First-principles data

Compound & Symmetry & Case & Theory & Remark & Result \\
\hline
monoclinic ZrO2 & P21/c & interstitial H, charge +1 & r2SCAN & such values missed their lab check, which had only other elements & Zr 3d XPS binding energy shift from the pristine host (initial-state approximation, one atom 2.4 Å away from the defect center) 0.29 eV; Zr 3d XPS binding energy shift from the pristine host (initial-state approximation, one atom 2.6 Å away from the defect center) 0.28 eV; Zr 3d XPS binding energy shift from the pristine host (initial-state approximation, one atom 2.7 Å away from the defect center) 0.35 eV; Zr 3d XPS binding energy shift from the pristine host (initial-state approximation, one atom 2.9 Å away from the defect center) 0.17 eV; Zr 3d core-electron binding energy shift ΔCEBE referenced to defect-free bulk (initial-state model, mean of 2 atoms at a distance of 3.0 Å from the defect centre) 0.14 eV \\
HfZrO$_4$ & Pc & Vac$_{\mathrm{O}}$, polar orthorhombic phase, Hf and Zr in alternate (001) planes, charge -2, on the O site with 2 Hf at 2.13 to 2.25 Å and 2 Zr at 2.13 to 2.26 Å & r2SCAN & such values missed their lab check, which had only other elements & Zr 3d XPS binding energy shift from the pristine host (initial-state approximation, one atom 1.9 Å away from the defect center) -1.29 eV; Zr 3d XPS binding energy shift from the pristine host (initial-state approximation, one atom 2.0 Å away from the defect center) -1.67 eV \\